Simulation summary

| Crystal | Space group | System | Functional | E_bind for E_F = E_v + E_g/2 (isolated defects minus complex) [eV] | E_bind for n-type limit, E_F = E_c (isolated defects minus complex) [eV] | E_bind for neutral pair from neutral constituents (isolated defects minus complex) [eV] |
|---|---|---|---|---|---|---|
| monoclinic hafnium oxide | P21/c, no. 14 | pair made of nitrogen incorporated on the oxygen sublattice and niobium incorporated on the hafnium sublattice (N(O)–Nb(Hf)) | HSE06 | 0.71 | -0.23 | 2.88 |